Simulation summary

Compound & Symmetry & Case & Functional & Remark & Result \\
\hline
LaAsS & Pnma, orthorhombic & holes & HSE06 + spin-orbit coupling & - & 600 K Seebeck coefficient when doped to 1e+18 carriers per cubic centimeter -12 μV K⁻¹; 600 K Seebeck coefficient when doped to 1e+19 carriers per cubic centimeter 91 μV K⁻¹; 600 K Seebeck coefficient when doped to 1e+20 carriers per cubic centimeter 62 μV K⁻¹ \\
NdPdAs & P63/mmc & holes & r2SCAN + spin-orbit coupling & The undoped crystal's own electrons and holes change the coefficient by 10 μV/K or more up to 10²⁰ per cm³ at 300 K, up to 10²¹ at 600 K and up to 10²¹ at 900 K, and the second set's often at heavier doping and lower temperature too. Those values, of which some even have their sign reversed, hang on the overlap, and on giving electrons and holes the same relaxation time. r2SCAN can close a real gap. In the DFT code and without spin-orbit coupling, HSE06 gives these bands no gap & 600 K Seebeck coefficient when doped to 1e+18 carriers per cubic centimeter -13 μV K⁻¹; 600 K Seebeck coefficient when doped to 1e+19 carriers per cubic centimeter -13 μV K⁻¹; 600 K Seebeck coefficient when doped to 1e+20 carriers per cubic centimeter -10 μV K⁻¹; 600 K Seebeck coefficient when doped to 1e+21 carriers per cubic centimeter 15 μV K⁻¹ \\
AgAlGeS$_{4}$ & I$\bar{4}$, tetragonal & holes & r2SCAN + spin-orbit coupling & - & 600 K Seebeck coefficient when doped to 1e+18 carriers per cubic centimeter 763 μV K⁻¹; 600 K Seebeck coefficient when doped to 1e+19 carriers per cubic centimeter 564 μV K⁻¹; 600 K Seebeck coefficient when doped to 1e+20 carriers per cubic centimeter 367 μV K⁻¹; 600 K Seebeck coefficient when doped to 1e+21 carriers per cubic centimeter 178 μV K⁻¹ \\
ReO3-type UO$_{3}$ & - & electrons & HSE06 + spin-orbit coupling & - & 600 K Seebeck coefficient when doped to 1e+18 carriers per cubic centimeter -811 μV K⁻¹; 600 K Seebeck coefficient when doped to 1e+19 carriers per cubic centimeter -613 μV K⁻¹; 600 K Seebeck coefficient when doped to 1e+20 carriers per cubic centimeter -414 μV K⁻¹; 600 K Seebeck coefficient when doped to 1e+21 carriers per cubic centimeter -218 μV K⁻¹ \\
zirconium selenide ZrSe$_{2}$ & P6$_{3}$mc, hexagonal & holes & r2SCAN + spin-orbit coupling & The undoped crystal's own electrons and holes change the coefficient by 10 μV/K or more up to 10¹⁸ per cm³ at 600 K and up to 10¹⁹ at 900 K, and the second set's often at heavier doping and lower temperature too. Those values hang on the gap, and on giving electrons and holes the same relaxation time. r2SCAN usually makes a gap too narrow. HSE06 gives these bands a gap of 0.92 eV & 600 K Seebeck coefficient when doped to 1e+18 carriers per cubic centimeter 404 μV K⁻¹; 600 K Seebeck coefficient when doped to 1e+19 carriers per cubic centimeter 383 μV K⁻¹; 600 K Seebeck coefficient when doped to 1e+20 carriers per cubic centimeter 202 μV K⁻¹; 600 K Seebeck coefficient when doped to 1e+21 carriers per cubic centimeter 60 μV K⁻¹ \\
lanthanum indium oxide LaInO$_{3}$ & P6$_{3}$/mmc, hexagonal & holes & r2SCAN + spin-orbit coupling & - & 600 K Seebeck coefficient when doped to 1e+18 carriers per cubic centimeter 874 μV K⁻¹; 600 K Seebeck coefficient when doped to 1e+19 carriers per cubic centimeter 675 μV K⁻¹; 600 K Seebeck coefficient when doped to 1e+20 carriers per cubic centimeter 477 μV K⁻¹; 600 K Seebeck coefficient when doped to 1e+21 carriers per cubic centimeter 278 μV K⁻¹ \\
Na$_{3}$MoO$_{3}$N & Pmn2$_{1}$, orthorhombic & holes & r2SCAN + spin-orbit coupling & The holes are so heavy that they may hop rather than move in bands, which the calculation assumes & 600 K Seebeck coefficient when doped to 1e+18 carriers per cubic centimeter 883 μV K⁻¹; 600 K Seebeck coefficient when doped to 1e+19 carriers per cubic centimeter 685 μV K⁻¹; 600 K Seebeck coefficient when doped to 1e+20 carriers per cubic centimeter 486 μV K⁻¹; 600 K Seebeck coefficient when doped to 1e+21 carriers per cubic centimeter 288 μV K⁻¹ \\
silver scandium vanadium oxide AgScV$_{2}$O$_{7}$ & C2, monoclinic & holes & r2SCAN + spin-orbit coupling & - & 600 K Seebeck coefficient when doped to 1e+18 carriers per cubic centimeter 729 μV K⁻¹; 600 K Seebeck coefficient when doped to 1e+19 carriers per cubic centimeter 531 μV K⁻¹; 600 K Seebeck coefficient when doped to 1e+20 carriers per cubic centimeter 334 μV K⁻¹; 600 K Seebeck coefficient when doped to 1e+21 carriers per cubic centimeter 144 μV K⁻¹ \\
Cu2P7 & C2/m & electrons & HSE06 + spin-orbit coupling & - & 600 K Seebeck coefficient when doped to 1e+18 carriers per cubic centimeter -599 μV K⁻¹; 600 K Seebeck coefficient when doped to 1e+19 carriers per cubic centimeter -402 μV K⁻¹; 600 K Seebeck coefficient when doped to 1e+20 carriers per cubic centimeter -215 μV K⁻¹; 600 K Seebeck coefficient when doped to 1e+21 carriers per cubic centimeter -68 μV K⁻¹ \\
ThGa2 & I41/amd & holes & HSE06 + spin-orbit coupling & - & 600 K Seebeck coefficient when doped to 1e+18 carriers per cubic centimeter -2 μV K⁻¹; 600 K Seebeck coefficient when doped to 1e+19 carriers per cubic centimeter 8 μV K⁻¹; 600 K Seebeck coefficient when doped to 1e+20 carriers per cubic centimeter 87 μV K⁻¹; 600 K Seebeck coefficient when doped to 1e+21 carriers per cubic centimeter 68 μV K⁻¹ \\
ordered MoSe$_{1.5}$S$_{0.5}$ & P3m1, trigonal & electrons & HSE06 + spin-orbit coupling & - & 600 K Seebeck coefficient when doped to 1e+18 carriers per cubic centimeter -624 μV K⁻¹; 600 K Seebeck coefficient when doped to 1e+19 carriers per cubic centimeter -427 μV K⁻¹; 600 K Seebeck coefficient when doped to 1e+20 carriers per cubic centimeter -238 μV K⁻¹; 600 K Seebeck coefficient when doped to 1e+21 carriers per cubic centimeter -104 μV K⁻¹ \\
LaRhTeO$_{6}$ & P$\bar{3}$1c, trigonal & electrons & r2SCAN + spin-orbit coupling & - & 600 K Seebeck coefficient when doped to 1e+18 carriers per cubic centimeter -795 μV K⁻¹; 600 K Seebeck coefficient when doped to 1e+19 carriers per cubic centimeter -597 μV K⁻¹; 600 K Seebeck coefficient when doped to 1e+20 carriers per cubic centimeter -398 μV K⁻¹; 600 K Seebeck coefficient when doped to 1e+21 carriers per cubic centimeter -197 μV K⁻¹ \\